- H_i near the nitrided SiO<sub>2</sub>/4H-SiC(11-20) interface, 2.1 Å inside a-SiO<sub>2</sub> from interface 1, coordinated by 1 N (q = +1) or 1 Si (q = -1): DFT-HSE06 (remark: one site in one model; its rebonding leaves an atom further out short of a bond; this method missed its lab check) C-13 isotropic hyperfine constant (A<sub>iso</sub>) on the maximum-spin atom, charge state 0 97.6 MHz